First-principles data

reduced-density amorphous InGaZnO₄ (ρ = 5.53 g cm⁻³), O atom (bonded to 3 In at 2.04 to 2.13 Å), defect-free, melt-quenched sample 7
functional: r2SCAN with semicore states
remark: such values missed their lab check; a learned potential made the glass
quadrupole coupling C_Q of ¹⁷O: 4.96 MHz